{"formula": "Au3CuIn", "sg": "P3m1, #156", "xc": "HSE12s", "density of states N(E) averaged over approximately E_F ± 0.4 eV [states/eV per atom]": 0.278}
{"formula": "Ag2BiSb", "sg": "Pma2, #28", "case": "superlattice with a 2 + 2 repeat", "xc": "r2SCAN", "density of states N(E) averaged over approximately E_F ± 0.4 eV [states/eV per atom]": 0.382}
{"formula": "L12 Pt3Ag", "sg": "Pm-3m, #221", "xc": "LAK", "density of states N(E) averaged over approximately E_F ± 0.4 eV [states/eV per atom]": 0.870}
{"formula": "VCrN", "sg": "P31m, #157", "case": "superlattice with a 1 + 1 repeat", "xc": "r2SCAN+rVV10", "density of states N(E) averaged over approximately E_F ± 0.4 eV [states/eV per atom]": 0.863}
{"formula": "ZrIr2Cu", "sg": "P4/mmm", "xc": "LDA", "remark": "doubtful: the average over energy may be far from the value at the Fermi level itself, and can even change the other way", "density of states N(E) averaged over approximately E_F ± 0.4 eV [states/eV per atom]": 0.725}
{"formula": "FePtNi2", "sg": "I-4m2, #119", "xc": "OFR2", "density of states N(E) averaged over approximately E_F ± 0.4 eV [states/eV per atom]": 0.917, "spin polarisation of the electronic states near the Fermi level [%]": -48.59, "maximum local spin moment [μB]": 3.021}
{"formula": "CrMoP2", "sg": "P-6m2, #187", "case": "superlattice with a 4 + 4 repeat", "xc": "PBEsol", "density of states N(E) averaged over approximately E_F ± 0.4 eV [states/eV per atom]": 0.529}
{"formula": "CrP", "sg": "P63/mmc", "xc": "r2SCAN-L", "density of states N(E) averaged over approximately E_F ± 0.4 eV [states/eV per atom]": 0.615}
{"formula": "Fe2RuRhPt2", "sg": "P4mm, #99", "case": "superlattice with a 1 + 1 repeat", "xc": "LDA", "remark": "not the ground state", "density of states N(E) averaged over approximately E_F ± 0.4 eV [states/eV per atom]": 1.210, "spin polarisation of the electronic states near the Fermi level [%]": 12.02, "maximum local spin moment [μB]": 2.239, "E_MAE (easy axis > 0) [meV/atom]": 0.109, "magnetocrystalline anisotropy energy density (positive for an easy axis) [MJ/m³]": 1.359, "atomic orbital magnetic moment (most magnetic element) [μB]": 0.059}
{"formula": "Mn3Fe3Co2", "sg": "P21/m, #11", "case": "superlattice with a 2 + 2 repeat", "xc": "r2SCAN", "remark": "doubtful: the average over energy may be far from the value at the Fermi level itself, and can even change the other way", "density of states N(E) averaged over approximately E_F ± 0.4 eV [states/eV per atom]": 1.126}
{"formula": "Cu4Ge2Se3S3", "sg": "Pmm2", "case": "2 + 2 superlattice", "xc": "vdW-DF", "density of states N(E) averaged over approximately E_F ± 0.4 eV [states/eV per atom]": 0.166}
{"formula": "PtAuIn3", "sg": "P2/c, #13", "case": "superlattice with a 2 + 2 repeat", "xc": "v2-sregTM", "density of states N(E) averaged over approximately E_F ± 0.4 eV [states/eV per atom]": 0.313}
{"formula": "Ti2Pt2CuPdAu2", "sg": "P-4m2, #115", "case": "superlattice with a 1 + 1 repeat", "xc": "r2SCAN", "density of states N(E) averaged over approximately E_F ± 0.4 eV [states/eV per atom]": 0.553}
{"formula": "CaPd2Al", "sg": "Pmmn", "xc": "r2SCAN", "density of states N(E) averaged over approximately E_F ± 0.4 eV [states/eV per atom]": 0.352}
{"formula": "NbNi3", "sg": "P63/mmc, #194", "xc": "LDA", "density of states N(E) averaged over approximately E_F ± 0.4 eV [states/eV per atom]": 0.605}
{"formula": "CrRu3Zn2", "sg": "P4/mmm, #123", "xc": "PBEsol", "remark": "doubtful", "density of states N(E) averaged over approximately E_F ± 0.4 eV [states/eV per atom]": 1.066, "maximum local spin moment [μB]": 0.810}
{"formula": "Fe4Ni2AlGa", "sg": "P-4m2, #115", "case": "superlattice with a 1 + 1 repeat", "xc": "TPSS", "density of states N(E) averaged over approximately E_F ± 0.4 eV [states/eV per atom]": 0.578, "spin polarisation of the electronic states near the Fermi level [%]": -15.96, "maximum local spin moment [μB]": 2.635}
{"formula": "Sc2Ti2GaGe", "sg": "P4/nmm", "case": "2 + 2 superlattice", "xc": "AM05", "density of states N(E) averaged over approximately E_F ± 0.4 eV [states/eV per atom]": 1.024}
{"formula": "Y3PtZn2", "sg": "P4/mmm", "xc": "r2SCAN", "density of states N(E) averaged over approximately E_F ± 0.4 eV [states/eV per atom]": 0.584}
{"formula": "A15 Nb3Sn", "sg": "Pm-3n, #223", "xc": "WC", "remark": "doubtful: the average over energy may be far from the value at the Fermi level itself, and can even change the other way", "density of states N(E) averaged over approximately E_F ± 0.4 eV [states/eV per atom]": 1.195}
{"formula": "MoWCo8Pt2", "sg": "Pmn21, #31", "case": "superlattice with a 2 + 2 repeat", "xc": "r2SCAN", "remark": "doubtful", "density of states N(E) averaged over approximately E_F ± 0.4 eV [states/eV per atom]": 0.926, "spin polarisation of the electronic states near the Fermi level [%]": -47.75, "maximum local spin moment [μB]": 1.879}
{"formula": "In2SbAs", "sg": "P4/mmm, #123", "case": "superlattice with a 1 + 1 repeat", "xc": "LDA", "density of states N(E) averaged over approximately E_F ± 0.4 eV [states/eV per atom]": 0.569}
{"formula": "Rh8CuNi", "sg": "P4/mmm, #123", "case": "superlattice with a 1 + 1 repeat", "xc": "r2SCAN", "density of states N(E) averaged over approximately E_F ± 0.4 eV [states/eV per atom]": 1.363}
{"formula": "CaLaTeSe", "sg": "P4mm", "case": "2 + 2 superlattice", "xc": "r2SCAN", "density of states N(E) averaged over approximately E_F ± 0.4 eV [states/eV per atom]": 0.396}